Ba4SbTe2I [I4/mmm] was studied in evGW@r2SCAN, where its computed minimum direct band gap equals 1.849 eV.
2H-NbS2 (started as trigonal prismatic (2H)) was studied in r2SCAN+D3(BJ), where its ΔHf equals -1.28 eV per atom. Experiment gives NbS2 (phase not stated) a formation enthalpy of -356 kJ/mol (298.15 K).